crystal	system	theory	remark	result
amorphous In-Ga-Zn oxide (In:Ga:Zn = 1:2:1)	O atom (of a hydroxyl; neighbours Ga at 2.05 Å (which has 5 O), Ga at 2.20 Å (4 O), In at 2.40 Å (7 O); H at 0.984 Å; 0.98 Å from the defect) at interstitial H (charge -1; as a hydroxyl; nearest metals Ga at 2.5 Å, Ga at 2.6 Å, Ga at 2.6 Å, Ga at 2.6 Å and In at 2.6 Å)	HSE06 on r2SCAN geometries	such values missed their lab check; a learned potential made the glass; metals trap two of the electrons, and in HSE06 such forms are almost never as stable as charge +1; the sign means little, as η is near 1	¹⁷O quadrupole coupling constant (C_Q) 4.78 MHz; EFG tensor asymmetry 0.89
non-crystalline InGaZnO$_4$ formed by cooling at 270 kelvin per picosecond	O atom (bonded to 3 In and 2 Zn; 2.92 Å from the defect) at an O vacancy holding one H (charge +1; as H on metal; the missing O was bonded to 2 In and 2 Zn; nearest metals Zn at 2.0 Å, Zn at 2.0 Å, In at 2.1 Å, Zn at 3.2 Å and Ga at 3.3 Å)	r²SCAN	such values missed their lab check; a learned potential made the glass; includes a lasting rearrangement of the glass	¹⁷O quadrupole coupling constant (C_Q) -1.24 MHz; EFG tensor asymmetry 0.88
interstitial C atom beneath the NiSi$_2$(111) surface with Si termination	energetically most favourable site up to 2.58 Å into the slab, at 2.0 C atoms per square nanometre	r2SCAN+rVV10 on rescaled rev-vdW-DF2 geometries	the same calculation in rev-vdW-DF2 missed its lab check on pure metals	E$_{abs}$(C) relative to gas-phase CH$_4$ minus 2 H$_2$ (negative = energetically favorable) 4.24 eV; energy difference ΔE with respect to C at the surface adsorption site 0.61 eV
gaseous HfH(CH3)2Cp	-	ωB97X-D3(BJ)	-	permanent electric dipole moment (μ) 1.84 D
amorphous TiO2 with 4.1 OH per nm²	full inhibitor layer of 3-hexyne (bound by hexyne + H* → C6H11*), 1.46 nm² cell, 2.7 molecules per nm²	r2SCAN+rVV10	this method missed its lab check on layers' densities and losses; one patch of a glass that a learned potential made; sensitive to the site	average ΔE of reaction per molecule -1.76 eV; ΔE for re-adding the most weakly bound molecule to the layer -1.62 eV
In-Ga-Zn oxide (amorphous, 3:1:2 metal atomic ratio)	Zn atom (bonded to 4 O; 3.98 Å from the defect) at an O vacancy holding two H (charge +2; as one H on metal and a hydroxyl; the missing O was bonded to 4 In; nearest metals In at 2.0 Å, In at 2.2 Å, In at 2.3 Å, In at 2.5 Å and Ga at 3.5 Å)	r²SCAN	not checked against measurements; a learned potential made the glass; includes a lasting rearrangement of the glass; without the cell's charged background, about 0.2 eV higher per unit of positive charge; with the core hole its sign may differ	ΔE$_B$(Zn 1s, initial state) with respect to the pristine-film Zn average 0.30 eV; initial-state zinc 1s core-electron binding energy minus that of the same atom without the defect 0.03 eV
second transition state in the aqueous oxidation of the Si-H bond of SiH3-H by HO2⁻	3 further explicit waters, etchant at 1 mol/L, multistep oxidation; at this point: H-O forms, Si-H breaks, O-O breaks and H transfer	ωB97M-V/SMD//B3LYP-D4	-	WBI of the Si–H bond to the leaving group 0.53; IAO-derived charge of the silicon center 0.79 e; IAO charge on the leaving H -0.20 e
Sn on B's site beside a vacancy of N in free-standing monolayer h-BN	-	HSE	depends on the cell's size; a lower bound, as the guest's own compounds aren't counted; not checked against measurements	formation energy E$_f$ of the neutral defect in the B-rich limit, relative to alpha-Sn 6.08 eV; formation energy E$_f$ of the neutral defect in the N-rich limit, relative to alpha-Sn 6.08 eV